Simulation summary

Compound; Space group; System; Functional; Electronic density of states near the Fermi level (within about 0.2 eV) [states/eV per atom]; Spin polarisation of the electronic states near the Fermi level [%]; Largest local magnetic moment (spin contribution) [μB]
tetragonal MnFePtNi3; P4mm; (110) surface plane, 7.4 Å film; HSEsol; 0.253; -5.14; 4.277